Relaxed structures from a DFT study of a Si vacancy near the interface of SiO2 on the polar faces of 4H-SiC (model 3)

They can include metastable forms and reference structures, such as a clean host or a free molecule. Learned potentials proposed many of the starting structures, and made any amorphous part.

A periodic cell (C91H8O62Si118, charge -2, net moment 2 μB), relaxed in HSE06:
279
Lattice="11.0972 0 0 -0.4268 11.089 0 -0.2774 0.1456 26.3739" pbc="T T T"
C 4.111 4.494 0.616
C 3.266 7.484 0.594
C 8.025 0.789 0.685
C 5.022 1.526 0.713
C 10.121 3.012 0.745
C 7.127 3.764 0.69
C 5.502 9.644 0.688
C 0.028 0.055 0.761
C 1.949 2.183 0.759
C 1.145 5.219 0.754
C 9.288 5.966 0.802
C 6.305 6.708 0.771
C 0.326 8.172 0.802
C 8.507 8.979 0.825
C 2.403 10.411 0.837
Si 9.763 1.267 1.305
Si 6.729 2.027 1.337
Si 3.706 2.748 1.261
Si 8.842 4.242 1.348
Si 5.842 4.981 1.327
Si 2.855 5.738 1.284
Si 5.006 7.939 1.319
Si 4.178 10.885 1.3
Si 0.718 3.496 1.36
Si -0.114 6.455 1.388
Si 8.022 7.202 1.369
Si 2.021 8.659 1.39
Si 10.223 9.445 1.429
Si 7.171 10.181 1.386
Si 1.619 0.544 1.638
C 9.721 1.276 3.213
C 6.722 2.019 3.209
C 3.717 2.76 3.174
C 0.741 3.496 3.238
C 8.847 4.234 3.227
C 5.853 4.976 3.204
C 2.877 5.729 3.181
C 8.01 7.213 3.241
C 5.003 7.94 3.201
C 7.162 10.159 3.243
C 4.16 10.885 3.2
C -0.105 6.458 3.258
C 2.034 8.664 3.265
C 10.171 9.425 3.294
C 1.608 0.542 3.42
Si 5.434 3.25 3.847
Si 2.452 3.999 3.845
Si 4.577 6.213 3.845
Si 6.295 0.294 3.866
Si 3.34 1.046 3.902
Si 0.303 1.793 3.926
Si 8.429 2.511 3.877
Si 10.557 4.734 3.885
Si 7.573 5.469 3.866
Si 1.603 6.941 3.885
Si 9.72 7.693 3.897
Si 6.718 8.43 3.865
Si 3.738 9.168 3.875
Si 8.872 10.653 3.892
Si 0.762 9.884 3.96
C 6.295 0.289 5.731
C 5.44 3.25 5.728
C 2.458 3.998 5.735
C 7.576 5.472 5.744
C 4.582 6.215 5.723
C 6.718 8.425 5.744
C 3.326 1.043 5.775
C 0.315 1.786 5.792
C 8.427 2.514 5.756
C 10.565 4.737 5.754
C 1.607 6.949 5.765
C 9.716 7.694 5.775
C 3.735 9.171 5.756
C 0.758 9.899 5.823
C 8.864 10.647 5.77
Si 1.607 0.555 6.414
Si 9.699 1.293 6.402
Si 6.719 2.026 6.436
Si 3.744 2.774 6.381
Si 0.748 3.518 6.401
Si 8.844 4.238 6.446
Si 5.875 4.968 6.368
Si 2.887 5.718 6.383
Si -0.102 6.456 6.404
Si 8.003 7.192 6.381
Si 5.012 7.931 6.379
Si 2.039 8.666 6.418
Si 10.137 9.415 6.422
Si 7.146 10.151 6.384
Si 4.175 10.893 6.396
C 6.672 1.902 8.228
C 3.731 2.761 8.249
C 8.973 4.297 8.248
C 5.731 5.11 8.194
C 1.6 0.55 8.3
C 9.709 1.284 8.261
C 0.773 3.502 8.28
C 2.869 5.722 8.267
C -0.081 6.5 8.283
C 8.024 7.203 8.251
C 5.009 7.945 8.26
C 2.034 8.672 8.299
C 10.147 9.423 8.304
C 7.168 10.122 8.262
C 4.133 10.875 8.267
Si 7.971 0.813 8.839
Si 5.035 1.535 8.848
Si 10.975 0.069 8.922
Si 2.045 2.282 8.909
Si 10.11 3.032 8.861
Si 4.149 4.471 8.885
Si 1.166 5.238 8.901
Si 9.299 5.95 8.866
Si 6.325 6.714 8.864
Si 3.309 7.434 8.912
Si 0.333 8.199 8.938
Si 8.443 8.909 8.909
Si 5.443 9.67 8.871
Si 2.453 10.396 8.909
C 8.009 0.762 10.719
C 4.982 1.529 10.741
C 10.159 2.991 10.746
C 6.321 6.732 10.737
C -0.114 0.068 10.835
C 2.047 2.289 10.822
C 7.167 3.769 10.792
C 4.136 4.49 10.773
C 1.173 5.245 10.806
C 9.331 6.001 10.757
C 3.299 7.435 10.826
C 8.459 8.907 10.827
C 5.442 9.657 10.761
C 2.452 10.405 10.807
C 0.341 8.217 10.861
Si 6.723 2.031 11.195
Si 8.882 4.255 11.243
Si 5.878 4.991 11.249
Si 1.606 0.562 11.421
Si 9.661 1.3 11.398
Si 3.766 2.776 11.444
Si 0.736 3.515 11.39
Si -0.088 6.484 11.444
Si 8.03 7.159 11.414
Si 5.027 7.927 11.369
Si 7.159 10.147 11.361
Si 4.171 10.9 11.369
Si 2.87 5.702 11.454
Si 2.051 8.7 11.478
Si 10.149 9.443 11.495
C 6.717 2.003 13.039
C 8.92 4.267 13.097
C 5.853 5.001 13.086
C 7.143 10.116 13.245
C 1.608 0.598 13.312
C 9.612 1.31 13.335
C 0.715 3.528 13.281
C 8.03 7.114 13.346
C 5.03 7.891 13.25
C 4.192 10.889 13.263
C 3.799 2.789 13.435
C 2.865 5.686 13.425
C -0.057 6.5 13.372
C 2.084 8.73 13.424
C 10.157 9.47 13.466
Si 6.33 0.35 13.732
Si 0.237 1.806 13.816
Si 8.281 2.667 13.802
Si 5.657 3.308 13.836
Si 7.54 5.267 13.832
Si 4.637 6.146 13.831
Si 6.746 8.359 13.813
Si 3.365 1.034 13.895
Si 10.516 4.77 13.858
Si 3.861 9.17 13.941
Si 2.395 3.921 14.015
Si 1.65 7.003 14.016
Si 9.715 7.691 13.991
Si 0.807 10.003 14.046
Si 8.779 10.673 13.969
C 7.164 3.734 15.057
O 6.452 0.569 15.359
O 0.097 1.873 15.436
O 6.716 8.26 15.445
O 3.423 0.854 15.526
O 10.232 4.851 15.507
O 4.851 5.949 15.454
H 9.697 7.662 15.476
O 4.231 9.142 15.583
O 8.462 10.688 15.614
O 2.056 3.647 15.661
O 1.762 7.195 15.668
O 1.012 10.253 15.703
H 7.169 3.723 16.142
Si 7.109 11.107 16.412
Si 1.02 2.658 16.489
Si 5.561 8.747 16.457
Si 2.394 0.182 16.567
Si 4.72 6.057 17.04
Si 10.533 4.892 17.082
Si 1.869 6.764 17.214
O 6.302 9.957 17.249
O 1.705 1.46 17.319
O 7.904 1.192 17.449
O 0.014 3.437 17.495
O 0.605 5.873 17.524
O 3.192 5.899 17.489
O 5.237 7.535 17.483
O 5.508 4.863 17.778
O 2.712 10.551 17.801
O 9.345 5.495 18.021
O 1.831 7.86 18.411
Si 7.603 1.656 18.936
O 7.04 3.169 18.995
Si 5.734 4.103 19.177
Si 9.64 6.277 19.433
O 10.522 7.654 19.434
Si 2.584 10.542 19.407
O 4.478 3.18 19.621
O 6.526 0.683 19.674
Si 0.927 8.223 19.712
O 8.993 1.581 19.768
O 1.168 9.835 19.835
O 3.836 9.629 19.909
O 8.187 6.697 19.988
O 3.068 0.947 20.056
O 6.003 5.221 20.311
O 10.412 5.19 20.37
O 5.886 7.872 20.504
Si 3.851 2.189 20.748
Si 6.786 6.556 20.765
Si 4.783 8.94 21.023
O 1.377 7.634 21.166
Si 6.28 0.607 21.282
Si 9.057 1.669 21.373
O 5.027 1.546 21.658
O 2.932 3.064 21.741
O 5.59 10.165 21.73
O 9.45 3.161 21.796
Si 10.362 4.484 21.819
O 10.109 0.631 22.008
O 7.6 1.247 21.962
O 3.824 8.136 22.032
O 2.797 5.708 22.092
O 7.122 6.371 22.34
Si 2.481 7.286 22.301
O 0.707 4.147 22.43
Si 2.307 4.261 22.624
O 9.631 5.514 22.801
O 8.76 9.624 23.28
Si 8.241 5.98 23.43
Si 9.494 11.056 23.466
O 2.033 7.607 23.856
O -0.135 11.055 24.13
O 2.711 4.187 24.2
O 8.657 7.268 24.286
Si 8.063 8.733 24.44
O 9.002 0.823 24.465
O 7.727 4.912 24.49
O 6.458 8.63 24.529
O 5.264 4.116 24.626
O 7.137 2.43 24.677
O 3.973 9.098 24.693
O 5.95 11.104 24.684
O 4.065 6.394 24.764
Si 3.908 4.815 25.132
Si 3.173 7.727 25.07
Si 7.579 0.994 25.217
Si 6.742 3.871 25.222
Si 5.387 9.673 25.218
Si 0.813 0.401 25.592
O 1.36 1.969 25.729
O 8.549 9.404 25.811
O 1.734 10.555 25.801
H 4.752 1.657 25.99
H 9.878 3.179 26.022
H 0.812 5.356 26.031
H 9.046 6.126 26.088
H 6.049 6.852 26.051
H 0.047 8.333 26.08

A periodic cell (C91H8O62Si118, charge -3, net moment 1 μB), relaxed in HSE06:
279
Lattice="11.0972 0 0 -0.4268 11.089 0 -0.2774 0.1456 26.3739" pbc="T T T"
C 4.111 4.495 0.62
C 3.265 7.486 0.595
C 8.024 0.79 0.689
C 5.022 1.528 0.716
C 10.12 3.015 0.749
C 7.126 3.766 0.695
C 5.502 9.645 0.688
C 0.027 0.056 0.762
C 1.949 2.185 0.762
C 1.143 5.221 0.755
C 9.287 5.967 0.804
C 6.304 6.709 0.773
C 0.325 8.174 0.803
C 8.506 8.979 0.83
C 2.403 10.412 0.837
Si 9.763 1.27 1.313
Si 6.727 2.029 1.349
Si 3.707 2.75 1.272
Si 5.841 4.983 1.34
Si 2.852 5.739 1.291
Si 5.006 7.94 1.326
Si 4.177 10.887 1.306
Si 0.718 3.498 1.366
Si 8.841 4.244 1.36
Si -0.114 6.457 1.393
Si 8.021 7.201 1.38
Si 2.02 8.662 1.395
Si 10.222 9.445 1.436
Si 7.171 10.181 1.393
Si 1.62 0.546 1.642
C 9.721 1.277 3.215
C 6.722 2.022 3.216
C 3.718 2.763 3.178
C 0.741 3.497 3.239
C 8.845 4.236 3.233
C 5.851 4.979 3.209
C 2.876 5.731 3.18
C 8.008 7.211 3.246
C 5.002 7.942 3.201
C 7.161 10.16 3.245
C 4.16 10.887 3.2
C -0.106 6.46 3.258
C 2.034 8.666 3.265
C 10.17 9.426 3.295
C 1.608 0.543 3.421
Si 6.295 0.296 3.875
Si 3.341 1.05 3.909
Si 0.304 1.795 3.932
Si 8.429 2.513 3.888
Si 5.436 3.257 3.869
Si 2.453 4.002 3.854
Si 10.557 4.735 3.893
Si 7.568 5.468 3.889
Si 4.576 6.215 3.86
Si 1.602 6.942 3.891
Si 9.717 7.692 3.905
Si 6.716 8.43 3.874
Si 3.738 9.169 3.881
Si 8.871 10.653 3.898
Si 0.762 9.885 3.965
C 6.297 0.289 5.734
C 5.445 3.255 5.742
C 2.461 4 5.737
C 4.58 6.218 5.722
C 6.717 8.424 5.747
C 3.326 1.046 5.777
C 0.317 1.787 5.793
C 8.431 2.511 5.759
C 10.567 4.737 5.754
C 7.572 5.467 5.759
C 1.604 6.952 5.765
C 9.714 7.694 5.777
C 3.733 9.175 5.757
C 0.756 9.901 5.824
C 8.864 10.646 5.771
Si 1.61 0.557 6.418
Si 9.701 1.292 6.407
Si 3.752 2.78 6.391
Si 0.752 3.52 6.406
Si 2.89 5.723 6.392
Si -0.104 6.455 6.409
Si 7.998 7.183 6.391
Si 5.007 7.928 6.388
Si 2.039 8.667 6.42
Si 10.135 9.412 6.425
Si 7.145 10.148 6.39
Si 4.176 10.897 6.401
Si 6.724 2.031 6.453
Si 8.844 4.235 6.467
Si 5.869 4.974 6.453
C 6.693 1.879 8.235
C 5.758 5.08 8.238
C 1.604 0.552 8.301
C 9.719 1.275 8.262
C 3.743 2.772 8.251
C 0.788 3.495 8.281
C 8.998 4.277 8.253
C 2.845 5.727 8.269
C -0.092 6.501 8.285
C 8.013 7.189 8.254
C 5.004 7.967 8.263
C 2.03 8.677 8.299
C 10.145 9.419 8.306
C 7.174 10.11 8.264
C 4.133 10.888 8.27
Si 7.979 0.799 8.835
Si 5.048 1.548 8.843
Si 6.29 6.674 8.839
Si 10.98 0.065 8.918
Si 2.064 2.287 8.904
Si 10.124 3.029 8.853
Si 4.185 4.508 8.856
Si 1.161 5.24 8.894
Si 9.287 5.931 8.857
Si 3.309 7.434 8.902
Si 0.331 8.195 8.932
Si 8.438 8.89 8.904
Si 5.442 9.674 8.865
Si 2.457 10.398 8.905
C 8.015 0.755 10.719
C 4.985 1.53 10.741
C 10.167 2.984 10.745
C 6.316 6.735 10.73
C -0.109 0.063 10.834
C 2.051 2.286 10.821
C 7.171 3.761 10.81
C 4.13 4.494 10.765
C 1.17 5.243 10.805
C 9.328 5.997 10.755
C 3.299 7.436 10.823
C 8.46 8.902 10.825
C 5.443 9.659 10.761
C 2.454 10.404 10.806
C 0.341 8.214 10.86
Si 6.728 2.025 11.187
Si 8.888 4.248 11.231
Si 5.876 4.99 11.216
Si 1.609 0.562 11.415
Si 9.666 1.297 11.392
Si 3.77 2.783 11.429
Si 0.741 3.513 11.384
Si 2.871 5.7 11.441
Si -0.092 6.48 11.435
Si 8.023 7.153 11.399
Si 5.029 7.925 11.358
Si 7.161 10.142 11.355
Si 4.174 10.901 11.362
Si 2.052 8.698 11.47
Si 10.15 9.438 11.488
C 6.72 1.998 13.037
C 8.924 4.263 13.092
C 5.854 4.998 13.071
C 5.03 7.89 13.247
C 7.144 10.113 13.244
C 1.61 0.596 13.311
C 9.615 1.307 13.335
C 0.718 3.525 13.281
C 8.03 7.11 13.34
C 4.193 10.888 13.262
C 3.801 2.789 13.432
C 2.865 5.685 13.423
C -0.057 6.497 13.37
C 2.085 8.728 13.423
C 10.158 9.466 13.464
Si 6.331 0.347 13.727
Si 0.24 1.804 13.812
Si 8.282 2.665 13.796
Si 5.659 3.308 13.823
Si 10.517 4.767 13.85
Si 7.539 5.265 13.816
Si 4.64 6.141 13.816
Si 6.747 8.355 13.805
Si 3.368 1.035 13.888
Si 3.861 9.168 13.934
Si 2.399 3.922 14.007
Si 1.65 7 14.008
Si 9.713 7.687 13.983
Si 0.808 10 14.04
Si 8.781 10.67 13.963
C 7.165 3.734 15.05
O 6.449 0.56 15.359
O 0.103 1.87 15.435
O 4.849 5.948 15.447
O 6.718 8.258 15.441
O 3.425 0.855 15.525
O 10.24 4.85 15.507
H 9.696 7.659 15.47
O 4.229 9.138 15.583
O 8.466 10.684 15.614
O 2.061 3.649 15.662
O 1.759 7.192 15.668
O 1.014 10.251 15.703
H 7.168 3.727 16.134
Si 5.561 8.743 16.449
Si 7.109 11.098 16.404
Si 1.026 2.658 16.483
Si 2.395 0.182 16.559
Si 4.72 6.055 17.029
Si 10.539 4.889 17.078
Si 1.871 6.761 17.209
O 6.305 9.95 17.249
O 1.708 1.459 17.32
O 7.903 1.183 17.449
O 0.023 3.436 17.496
O 0.606 5.874 17.535
O 3.194 5.899 17.491
O 5.24 7.53 17.48
O 5.505 4.859 17.773
O 2.714 10.552 17.799
O 9.35 5.489 18.023
O 1.835 7.858 18.411
Si 7.601 1.651 18.932
O 7.04 3.166 18.993
Si 5.734 4.102 19.169
Si 9.646 6.273 19.43
O 10.524 7.654 19.436
Si 2.587 10.541 19.401
O 4.48 3.178 19.62
O 6.523 0.683 19.674
Si 0.931 8.22 19.71
O 8.99 1.576 19.768
O 1.172 9.833 19.835
O 3.839 9.629 19.908
O 8.192 6.693 19.988
O 3.069 0.944 20.057
O 6.005 5.22 20.304
O 10.419 5.191 20.374
O 5.892 7.871 20.505
Si 3.851 2.189 20.747
Si 6.789 6.552 20.763
Si 4.786 8.938 21.021
O 1.38 7.634 21.166
Si 6.279 0.608 21.282
Si 9.056 1.667 21.373
O 5.024 1.544 21.66
O 2.931 3.065 21.737
O 5.591 10.165 21.727
O 9.453 3.159 21.79
Si 10.364 4.483 21.82
O 10.105 0.63 22.01
O 7.597 1.251 21.961
O 3.827 8.133 22.027
O 2.797 5.708 22.092
O 7.122 6.359 22.336
Si 2.483 7.286 22.304
O 0.709 4.145 22.432
Si 2.31 4.261 22.628
O 9.63 5.51 22.802
O 8.759 9.627 23.282
Si 8.24 5.976 23.432
Si 9.491 11.059 23.473
O 2.033 7.612 23.855
O -0.137 11.062 24.132
O 2.717 4.185 24.2
O 8.654 7.27 24.275
Si 8.059 8.734 24.442
O 8.995 0.828 24.462
O 7.73 4.908 24.491
O 6.455 8.632 24.522
O 5.267 4.125 24.626
O 7.13 2.431 24.678
O 3.973 9.098 24.69
O 5.951 11.104 24.683
O 4.059 6.394 24.76
Si 3.91 4.816 25.141
Si 3.171 7.73 25.078
Si 7.574 0.996 25.226
Si 6.741 3.872 25.232
Si 5.386 9.674 25.223
Si 0.812 0.404 25.598
O 1.36 1.971 25.729
O 8.544 9.402 25.812
O 1.732 10.557 25.799
H 4.753 1.661 25.993
H 9.874 3.183 26.026
H 0.809 5.358 26.032
H 9.04 6.124 26.091
H 6.05 6.85 26.054
H 0.045 8.336 26.081

A periodic cell (C91H8O62Si118, charge -4), relaxed in HSE06:
279
Lattice="11.0972 0 0 -0.4268 11.089 0 -0.2774 0.1456 26.3739" pbc="T T T"
C 4.111 4.497 0.613
C 3.265 7.487 0.589
C 8.025 0.792 0.68
C 5.021 1.529 0.707
C 10.121 3.015 0.738
C 7.126 3.767 0.686
C 1.143 5.221 0.745
C 5.504 9.647 0.68
C 0.028 0.056 0.754
C 1.951 2.185 0.753
C 9.288 5.969 0.794
C 6.306 6.711 0.763
C 0.327 8.176 0.796
C 8.509 8.982 0.821
C 2.404 10.412 0.829
Si 9.764 1.271 1.308
Si 6.726 2.03 1.343
Si 3.707 2.751 1.267
Si 5.842 4.986 1.335
Si 2.851 5.739 1.287
Si 5.008 7.943 1.322
Si 4.176 10.889 1.302
Si 0.72 3.498 1.359
Si 8.843 4.245 1.353
Si -0.113 6.458 1.387
Si 8.023 7.204 1.373
Si 2.021 8.663 1.394
Si 10.225 9.446 1.435
Si 7.173 10.182 1.389
Si 1.622 0.547 1.639
C 9.723 1.276 3.205
C 6.723 2.021 3.205
C 3.718 2.762 3.169
C 0.744 3.496 3.227
C 8.848 4.237 3.22
C 5.851 4.981 3.198
C 2.875 5.731 3.171
C -0.104 6.463 3.248
C 8.01 7.214 3.235
C 5.004 7.945 3.192
C 7.164 10.159 3.236
C 4.159 10.887 3.191
C 2.035 8.666 3.261
C 10.172 9.426 3.29
C 1.61 0.543 3.415
Si 6.295 0.293 3.869
Si 3.343 1.05 3.908
Si 0.305 1.796 3.93
Si 8.431 2.513 3.879
Si 5.437 3.257 3.862
Si 2.454 4.002 3.852
Si 10.563 4.737 3.884
Si 7.57 5.469 3.88
Si 4.574 6.219 3.853
Si 1.603 6.942 3.892
Si 9.719 7.692 3.904
Si 6.718 8.43 3.873
Si 3.74 9.17 3.882
Si 8.872 10.654 3.898
Si 0.763 9.886 3.966
C 6.296 0.284 5.718
C 8.435 2.51 5.742
C 5.444 3.254 5.726
C 2.463 4 5.733
C 10.576 4.739 5.733
C 7.575 5.47 5.741
C 4.577 6.222 5.705
C 6.718 8.424 5.743
C 3.328 1.046 5.774
C 0.318 1.787 5.789
C 1.605 6.952 5.763
C 9.715 7.693 5.772
C 3.735 9.176 5.756
C 0.757 9.901 5.822
C 8.865 10.646 5.768
Si 1.611 0.558 6.421
Si 9.7 1.294 6.407
Si 6.726 2.03 6.441
Si 3.758 2.781 6.393
Si 0.752 3.522 6.407
Si 5.871 4.975 6.44
Si 2.895 5.723 6.394
Si -0.104 6.451 6.411
Si 7.998 7.18 6.392
Si 5.009 7.925 6.391
Si 2.041 8.666 6.423
Si 10.135 9.411 6.428
Si 7.144 10.15 6.393
Si 4.181 10.899 6.405
Si 8.85 4.236 6.452
C 6.691 1.866 8.202
C 9.016 4.28 8.212
C 5.749 5.088 8.203
C 1.605 0.552 8.301
C 9.718 1.277 8.26
C 3.747 2.772 8.251
C 0.789 3.494 8.281
C 2.848 5.725 8.27
C -0.092 6.5 8.286
C 8.013 7.186 8.252
C 5.006 7.965 8.265
C 2.031 8.677 8.3
C 10.145 9.418 8.305
C 7.175 10.112 8.265
C 4.136 10.89 8.272
Si 7.973 0.811 8.841
Si 5.062 1.556 8.85
Si 6.292 6.659 8.844
Si 10.978 0.067 8.92
Si 2.067 2.29 8.907
Si 10.113 3.036 8.854
Si 4.2 4.507 8.86
Si 1.163 5.239 8.896
Si 9.281 5.917 8.858
Si 3.312 7.432 8.905
Si 0.331 8.192 8.934
Si 8.435 8.887 8.907
Si 5.443 9.672 8.87
Si 2.46 10.399 8.908
C 8.007 0.765 10.726
C 4.997 1.535 10.749
C 10.156 2.99 10.748
C 6.316 6.72 10.735
C -0.11 0.064 10.834
C 2.05 2.287 10.822
C 7.169 3.759 10.798
C 4.144 4.493 10.77
C 1.173 5.242 10.805
C 9.321 5.983 10.757
C 3.299 7.434 10.825
C 8.457 8.901 10.827
C 5.443 9.655 10.764
C 2.456 10.403 10.81
C 0.34 8.21 10.861
Si 6.743 2.086 11.214
Si 8.823 4.229 11.243
Si 5.923 4.943 11.237
Si 1.609 0.562 11.414
Si 9.658 1.304 11.388
Si 3.778 2.785 11.426
Si 0.73 3.512 11.382
Si 2.88 5.692 11.439
Si -0.1 6.47 11.431
Si 8.02 7.143 11.395
Si 5.035 7.914 11.36
Si 7.159 10.151 11.356
Si 4.181 10.907 11.364
Si 2.053 8.694 11.471
Si 10.147 9.437 11.484
C 6.716 1.984 13.081
C 8.93 4.263 13.126
C 5.847 5.002 13.111
C 7.143 10.11 13.249
C 1.609 0.593 13.313
C 9.615 1.306 13.338
C 0.72 3.523 13.283
C 8.029 7.108 13.341
C 5.028 7.889 13.252
C 4.19 10.883 13.267
C 3.8 2.788 13.435
C 2.863 5.684 13.425
C -0.059 6.496 13.368
C 2.083 8.723 13.432
C 10.157 9.465 13.464
Si 6.327 0.341 13.742
Si 0.237 1.804 13.809
Si 8.28 2.667 13.818
Si 5.662 3.307 13.848
Si 7.538 5.259 13.838
Si 4.636 6.14 13.826
Si 6.748 8.351 13.803
Si 3.369 1.035 13.884
Si 10.518 4.766 13.855
Si 3.862 9.164 13.938
Si 2.401 3.919 14.004
Si 1.645 6.991 14.007
Si 9.711 7.684 13.978
Si 0.805 9.998 14.037
Si 8.78 10.67 13.959
C 7.167 3.734 15.083
O 6.423 0.504 15.386
O 0.106 1.868 15.438
O 6.719 8.256 15.445
O 3.42 0.857 15.526
O 10.292 4.873 15.525
O 4.803 5.979 15.47
H 9.701 7.662 15.467
O 4.229 9.131 15.597
O 8.47 10.682 15.618
O 2.064 3.65 15.67
O 1.74 7.163 15.679
O 1.01 10.247 15.708
H 7.173 3.727 16.168
Si 7.112 11.077 16.41
Si 1.028 2.658 16.481
Si 5.566 8.739 16.455
Si 2.39 0.183 16.554
Si 4.711 6.069 17.047
Si 10.558 4.889 17.093
Si 1.865 6.761 17.223
O 1.706 1.457 17.325
O 6.326 9.927 17.275
O 7.899 1.172 17.452
O 0.028 3.429 17.509
O 3.193 5.919 17.542
O 5.25 7.535 17.503
O 0.618 5.864 17.6
O 5.499 4.865 17.782
O 2.71 10.556 17.802
O 9.355 5.487 18.028
O 1.819 7.885 18.405
Si 7.595 1.649 18.927
O 7.035 3.164 18.998
Si 5.733 4.104 19.17
Si 9.648 6.277 19.427
O 10.516 7.666 19.448
Si 2.58 10.546 19.399
O 4.479 3.182 19.629
O 6.516 0.686 19.678
Si 0.925 8.233 19.709
O 8.983 1.575 19.768
O 1.165 9.845 19.846
O 3.831 9.632 19.913
O 8.193 6.694 19.986
O 3.068 0.947 20.062
O 6.007 5.218 20.31
O 10.418 5.199 20.381
O 5.893 7.874 20.503
Si 3.849 2.19 20.75
Si 6.79 6.555 20.758
Si 4.783 8.939 21.016
O 1.379 7.642 21.164
Si 6.274 0.608 21.284
Si 9.051 1.669 21.371
O 5.021 1.545 21.666
O 2.928 3.064 21.741
O 5.587 10.164 21.727
O 9.445 3.163 21.788
Si 10.36 4.484 21.821
O 10.105 0.635 22.006
O 7.594 1.249 21.962
O 3.83 8.125 22.022
O 2.785 5.707 22.087
O 7.124 6.369 22.332
Si 2.48 7.288 22.3
O 0.703 4.139 22.433
Si 2.304 4.261 22.629
O 9.63 5.508 22.807
O 8.761 9.629 23.273
Si 8.237 5.981 23.43
Si 9.492 11.062 23.469
O 2.033 7.615 23.851
O -0.136 11.063 24.126
O 2.712 4.188 24.198
O 8.656 7.275 24.27
Si 8.061 8.739 24.436
O 8.994 0.831 24.454
O 7.718 4.913 24.484
O 6.456 8.636 24.514
O 5.262 4.121 24.617
O 7.132 2.434 24.668
O 4.057 6.394 24.75
O 3.977 9.097 24.68
O 5.951 11.107 24.674
Si 3.909 4.818 25.139
Si 3.173 7.731 25.076
Si 7.573 1 25.221
Si 6.737 3.872 25.228
Si 5.387 9.677 25.22
Si 0.813 0.402 25.595
O 1.364 1.968 25.718
O 8.547 9.409 25.802
O 1.733 10.554 25.79
H 4.75 1.661 25.984
H 9.875 3.181 26.016
H 0.808 5.359 26.022
H 6.05 6.853 26.044
H 9.044 6.126 26.081
H 0.049 8.341 26.074
